DFT results

Compound	Space group	Functional	Remark	ΔHf [eV per atom]
rhombohedral CdCN2	R-3m, #166	DFT (PBEsol)	-	0.1
trigonal PtSnZrS6	P3m1, #156	r2SCAN+rVV10	-	-1.0
tetragonal Ti2GeSi3	P4/mmm, #123	SCAN	-	-0.3
orthorhombic Al2NiY	Cmcm, #63	BEEF-vdW	-	-0.6
Ca3Ga3Ge2SbO14	P321	r2SCAN meta-GGA	-	-2.4
tetragonal AlSc4N5	I4/m, #87	r2SCAN+rVV10	-	-2.0
Ba4Zn3Bi3	Cm	optB86b-vdW	doubtful: it includes the strain energy of another functional's geometry	-0.5
trigonal Sn2ZnMg3O8	P-3m1, #164	SCAN+rVV10	doubtful: it includes the strain energy of another functional's geometry	-2.1
La2GaSi2	P4/mbm	PET-OMat-S (machine-learned potential)	-	-0.7
tetragonal Au3AgY2Mg2	I4mm, #107	r2SCAN meta-GGA	-	-0.6
orthorhombic Pt2La4SiGe5	Fmm2, #42	DFT (PBEsol)	-	-1.0
TiAuCl6	P-1	rVV10	-	-1.2